Computed values

InGaZnO4 (amorphous, low density, 5.53 g/cm³), O atom (bonded to 3 In and 1 Ga; 3.15 Å from the defect) at interstitial H (charge -1; as a hydroxyl; nearest metals Ga at 2.4 Å, In at 2.8 Å, In at 2.8 Å, Ga at 2.9 Å and Zn at 2.9 Å) by r2SCAN (remark: such values missed their lab check; a learned potential made the glass; it may ionize in a larger cell; metals trap two of the electrons, and in HSE06 such forms are almost never as stable as charge +1; includes a lasting rearrangement of the glass) => quadrupole coupling C_Q of ¹⁷O 2.62 MHz, field-gradient asymmetry η 0.28
amorphous mixed oxide of indium, gallium and zinc in the atomic proportions 2:2:1, O atom (bonded to 2 In and 1 Ga; 3.27 Å from the defect) at interstitial H (charge +1; as a hydroxyl; nearest metals In at 2.4 Å, In at 2.6 Å, Ga at 2.7 Å, In at 3.1 Å and In at 3.3 Å) by HSE06 on r2SCAN geometries (remark: such values missed their lab check; a learned potential made the glass; includes a lasting rearrangement of the glass) => quadrupole coupling C_Q of ¹⁷O 5.01 MHz
amorphous mixed oxide of indium, gallium and zinc in the atomic proportions 2:1:2, O atom (bonded to 2 In and 1 Ga; 2.76 Å from the defect) at an O vacancy holding two H (charge 0; as two H on metals; the missing O was bonded to 3 In and 1 Ga; nearest metals Ga at 1.9 Å, In at 2.3 Å, In at 2.6 Å, In at 2.6 Å and Ga at 3.3 Å) by HSE06 on r2SCAN geometries (remark: such values missed their lab check; a learned potential made the glass) => quadrupole coupling C_Q of ¹⁷O 5.85 MHz
amorphous InGaO_x (In/Ga = 3/1), O atom (bonded to 4 In; 3.82 Å from the defect) at an O vacancy holding two H (charge +2; as one H on metal and a hydroxyl; the missing O was bonded to 1 In and 2 Ga; nearest metals Ga at 1.7 Å, Ga at 2.2 Å, In at 2.4 Å, In at 3.2 Å and Ga at 3.4 Å) by LAK on r2SCAN geometries (remark: such values missed their lab check; a learned potential made the glass; includes a lasting rearrangement of the glass) => quadrupole coupling C_Q of ¹⁷O 1.06 MHz
amorphous mixed oxide of indium, gallium and zinc in the atomic proportions 2:1:1, O atom (bonded to 2 In, 1 Ga and 1 Zn; 3.13 Å from the defect) at an O vacancy holding two H (charge 0; as two H on metals; the missing O was bonded to 1 In, 1 Ga and 1 Zn; nearest metals Zn at 1.5 Å, Ga at 2.0 Å, In at 2.2 Å, Ga at 2.8 Å and Zn at 3.7 Å) by r2SCAN (remark: such values missed their lab check; a learned potential made the glass) => quadrupole coupling C_Q of ¹⁷O 2.52 MHz, field-gradient asymmetry η 0.43
amorphous In-Ga-Zn oxide (In:Ga:Zn = 2:1:3), O atom (bonded to 1 In, 1 Ga and 1 Zn; 3.29 Å from the defect) at an O vacancy (charge 0; the missing O was bonded to 2 In, 1 Ga and 1 Zn; nearest metals Ga at 1.7 Å, In at 2.1 Å, In at 2.4 Å, Zn at 2.7 Å and Zn at 2.9 Å) by LAK on r2SCAN geometries (remark: such values missed their lab check; a learned potential made the glass; it may ionize in a larger cell; the sign means little, as η is near 1) => quadrupole coupling C_Q of ¹⁷O -3.59 MHz
amorphous mixed oxide of indium, gallium and zinc in the atomic proportions 1:1:2, O atom (bonded to 1 In, 1 Ga and 2 Zn; 3.35 Å from the defect) at an O vacancy (charge 0; the missing O was bonded to 1 Ga and 3 Zn; nearest metals Ga at 1.4 Å, Zn at 1.7 Å, Zn at 2.0 Å, Zn at 2.2 Å and In at 2.9 Å) by LAK on r2SCAN geometries (remark: such values missed their lab check; a learned potential made the glass) => quadrupole coupling C_Q of ¹⁷O 1.62 MHz
amorphous mixed oxide of indium, gallium and zinc in the atomic proportions 1:3:2, O atom (of a hydroxyl; neighbours Zn at 1.98 Å (which has 4 O), Ga at 2.08 Å (5 O), In at 2.21 Å (5 O); H at 1.016 Å; 1.02 Å from the defect) at interstitial H (charge -1; as a hydroxyl; nearest metals Zn at 2.2 Å, Ga at 2.5 Å, Ga at 2.7 Å, In at 2.8 Å and Ga at 3.0 Å) by r2SCAN (remark: such values missed their lab check; a learned potential made the glass; it may ionize in a larger cell; metals trap two of the electrons, and in HSE06 such forms are almost never as stable as charge +1; includes a lasting rearrangement of the glass) => quadrupole coupling C_Q of ¹⁷O -2.14 MHz, field-gradient asymmetry η 0.82
amorphous In-Ga-Zn oxide (In:Ga:Zn = 1:1:4), O atom (bonded to 1 In and 3 Zn at 1.96 to 2.28 Å), defect-free, quenched sample 2 by HSE06 on r2SCAN geometries (remark: such values missed their lab check; a learned potential made the glass) => quadrupole coupling C_Q of ¹⁷O 4.27 MHz
amorphous mixed oxide of indium, gallium and zinc in the atomic proportions 1:4:1, O atom (bonded to 1 In and 2 Ga; 2.76 Å from the defect) at an O vacancy holding one H (charge -1; as H on metal; the missing O was bonded to 3 Ga; nearest metals Ga at 1.8 Å, Ga at 2.2 Å, Ga at 2.4 Å, Ga at 2.8 Å and Zn at 3.2 Å) by r2SCAN (remark: such values missed their lab check; a learned potential made the glass; it may ionize in a larger cell; metals trap two of the electrons, and in HSE06 such forms are almost never as stable as charge +1) => quadrupole coupling C_Q of ¹⁷O 5.71 MHz, field-gradient asymmetry η 0.39
amorphous mixed oxide of indium, gallium and zinc in the atomic proportions 5:1:6, O atom (bonded to 2 In, 1 Ga and 1 Zn; 3.13 Å from the defect) at interstitial H (charge -1; as a hydroxyl; nearest metals Zn at 2.4 Å, Zn at 2.5 Å, In at 2.6 Å, In at 2.6 Å and In at 3.1 Å) by HSE06 on r2SCAN geometries (remark: such values missed their lab check; a learned potential made the glass; it may ionize in a larger cell; metals trap two of the electrons, and in HSE06 such forms are almost never as stable as charge +1; includes a lasting rearrangement of the glass) => quadrupole coupling C_Q of ¹⁷O 2.34 MHz
amorphous mixed oxide of indium, gallium and zinc in the atomic proportions 2:3:1, O atom (bonded to 2 In and 1 Ga; 3.86 Å from the defect) at an O vacancy (charge 0; the missing O was bonded to 2 In, 1 Ga and 1 Zn; nearest metals Ga at 1.6 Å, In at 1.7 Å, Zn at 2.1 Å, In at 2.5 Å and In at 3.5 Å) by HSE06 on r2SCAN geometries (remark: such values missed their lab check; a learned potential made the glass) => quadrupole coupling C_Q of ¹⁷O 5.39 MHz
amorphous InZnO_x (In/Zn = 2/1), O atom (bonded to 2 In and 2 Zn; to 3 In and 2 Zn without the defect; 3.36 Å from the defect) at an O vacancy (charge +2; the missing O was bonded to 3 In; nearest metals In at 2.1 Å, In at 2.6 Å, In at 3.4 Å, In at 3.5 Å and In at 3.5 Å) by HSE06 on r2SCAN geometries (remark: such values missed their lab check; a learned potential made the glass) => quadrupole coupling C_Q of ¹⁷O -2.79 MHz
amorphous mixed oxide of indium, gallium and zinc in the atomic proportions 5:1:3, O atom (bonded to 4 In; 3.21 Å from the defect) at an O vacancy (charge +2; the missing O was bonded to 2 In and 1 Zn; nearest metals Zn at 2.0 Å, In at 2.4 Å, In at 2.5 Å, In at 3.4 Å and In at 3.5 Å) by HSE06 on r2SCAN geometries (remark: such values missed their lab check; a learned potential made the glass) => quadrupole coupling C_Q of ¹⁷O -2.85 MHz
amorphous mixed oxide of indium, gallium and zinc in the atomic proportions 3:2:1, O atom (bonded to 1 In and 2 Ga at 1.86 to 2.07 Å), non-defective cell, melt-quench realization 2 by r2SCAN (remark: such values missed their lab check; a learned potential made the glass) => quadrupole coupling C_Q of ¹⁷O 6.30 MHz, field-gradient asymmetry η 0.29
amorphous mixed oxide of indium, gallium and zinc in the atomic proportions 4:2:3, O atom (bonded to 1 In, 1 Ga and 1 Zn at 1.81 to 2.23 Å), non-defective cell, melt-quench realization 4 by HSE06 on r2SCAN geometries (remark: such values missed their lab check; a learned potential made the glass) => quadrupole coupling C_Q of ¹⁷O 4.75 MHz
Ga2O3 (amorphous), O atom (bonded to 3 Ga; 3.85 Å from the defect) at an O vacancy (charge +2; the missing O was bonded to 4 Ga; nearest metals Ga at 1.9 Å, Ga at 2.1 Å, Ga at 2.4 Å, Ga at 2.6 Å and Ga at 3.1 Å) by r2SCAN (remark: such values missed their lab check; a learned potential made the glass) => quadrupole coupling C_Q of ¹⁷O 6.89 MHz, field-gradient asymmetry η 0.47
amorphous InGaO_x (In/Ga = 1/1), O atom (bonded to 1 In and 2 Ga; 3.13 Å from the defect) at interstitial H (charge -1; as a hydroxyl; nearest metals Ga at 2.6 Å, In at 2.6 Å, In at 2.6 Å, In at 2.7 Å and In at 3.2 Å) by LAK on r2SCAN geometries (remark: such values missed their lab check; a learned potential made the glass; it may ionize in a larger cell; metals trap two of the electrons, and in HSE06 such forms are almost never as stable as charge +1; the sign means little, as η is near 1) => quadrupole coupling C_Q of ¹⁷O 3.80 MHz
amorphous InGaO_x (In/Ga = 1/2), O atom (bonded to 2 In and 2 Ga at 1.87 to 2.28 Å), non-defective cell, melt-quench realization 1 by HSE06 on r2SCAN geometries (remark: such values missed their lab check; a learned potential made the glass) => quadrupole coupling C_Q of ¹⁷O 2.54 MHz
amorphous In-Ga oxide (In:Ga = 1:5), O atom (bonded to 1 In and 3 Ga at 1.98 to 2.29 Å), defect-free, quenched sample 1 by r2SCAN (remark: such values missed their lab check; a learned potential made the glass; the sign means little, as η is near 1) => quadrupole coupling C_Q of ¹⁷O -0.82 MHz, field-gradient asymmetry η 0.99
amorphous In-Ga-Zn oxide (In:Ga:Zn = 3:1:2), O atom (bonded to 2 In and 2 Zn; 3.28 Å from the defect) at interstitial H (charge +1; as a hydroxyl; nearest metals In at 2.6 Å, In at 2.7 Å, In at 2.7 Å, Zn at 2.9 Å and Ga at 3.0 Å) by r2SCAN (remark: such values missed their lab check; a learned potential made the glass; the structure isn't a minimum in HSE06; the sign means little, as η is near 1) => quadrupole coupling C_Q of ¹⁷O -1.55 MHz, field-gradient asymmetry η 0.90